First-principles data

| Formula | Space group | System | measured | Method | Remark | Result |
|---|---|---|---|---|---|---|
| B32 AlLi | - | uniaxially strained by +2% along [110], zero transverse strain | unstrained AlLi (NaTl type, Fd-3m): band gap 0 eV (metallic, no gap) | DFT-PBEsol | - | calculated band gap 0.00 eV |
| CsCl-type CsBr | Pm-3m | - | Poisson's ratio 0.263 (CsCl type, single crystal, 286 K, Hill average of single-crystal constants, ultrasonic pulse), longitudinal speed of sound 2.478 km/s (CsCl type, single crystal, 298 K, Hill average of single-crystal constants, ultrasonic pulse), transverse speed of sound 1.413 km/s (CsCl type, single crystal, 286 K, Hill average of single-crystal constants, ultrasonic pulse), Debye temperature 149.5 K (CsCl structure, from elastic constants, near 0 K) | AM05 | - | ν (Hill average) 0.250; longitudinal wave speed c_L in a polycrystal 2.422 km/s; isotropic aggregate V_S 1.399 km/s; Debye temperature (elastic) 135.1 K |
| HgMgS2 | P-4m2 | - | - | RPBE+SOC | - | calculated lowest direct bandgap 1.316 eV |
| zinc-blende AlP | F-43m | - | - | DFT-PBE | - | atomic volume 20.9 A^3/atom |
| YNaS2 | R-3m | under an applied pressure of 2 GPa | - | PET-OMAD-S (machine-learned potential) | - | elastic tensor component C44 29.59 GPa; ν (Hill average) 0.261; longitudinal wave speed c_L in a polycrystal 5.372 km/s; isotropic aggregate V_S 3.054 km/s; Debye temperature (elastic) 364.6 K |
| cubic SrF2 | Fm-3m | - | - | DFT-PBEsol | - | softest optical mode frequency at q = 0 (negative if unstable) 216.6 1/cm |
| VTa2N3 | P-62m | - | - | MACE-MPA-0 (machine-learned potential) | - | elastic tensor component C44 97.19 GPa; ν (Hill average) 0.445; longitudinal wave speed c_L in a polycrystal 6.286 km/s; isotropic aggregate V_S 1.974 km/s; Debye temperature (elastic) 303.3 K |
| fluorite-type CuAl2 | Fm-3m | - | - | DFT-PBEsol | without LO-TO splitting | highest phonon wavenumber at q = 0 (without LO–TO splitting) 289 1/cm |
| half-Heusler SnNiTi | F-43m | - | - | DFT-PBE | - | softest optical mode frequency at q = 0 (negative if unstable) 221.8 1/cm |
| δ-Pd2Al3 | P-3m1 | - | - | DFT-PBEsol | - | atomic volume 15.8 A^3/atom |
| c-BAs | - | under an applied pressure of 7.5 GPa | - | DFT-PBE | - | electron effective mass m* 0.29 m_0 |
| alpha-quartz SiO2 | P3_121 | - | - | revPBE+D3(BJ) | - | energy relative to the rutile phase -49.78 meV/atom |
| Rb4I3F | Pm-3m | - | - | DFT (LDA) | - | VRH shear modulus G 6.94 GPa; Young's modulus E in the Hill approximation 18.12 GPa; ω_max(Γ) of the simulation cell 112.7 1/cm; ν (Hill average) 0.305; longitudinal wave speed c_L in a polycrystal 2.581 km/s; isotropic aggregate V_S 1.367 km/s |
| Cd2MgS3 | I-4m2 | - | - | PET-MAD-S 1.6 (machine-learned potential) | - | κ_l,avg (300 K) 9.093 W/(m K); in-plane (⊥ c) lattice thermal conductivity at room temperature 10.06 W/(m K); mean phonon thermal conductivity κ_ph at room temperature, excluding phonon-isotope scattering 9.375 W/(m K) |
| wurtzite ZnS | P63mc | - | band gap 3.91 eV (2H, 2 K, gap at Gamma) | GW (G0W0@PBE) | - | calculated band gap 3.46 eV |
| B2 ScAg | Pm-3m | - | - | DFT-PBEsol | - | K_0 93 GPa |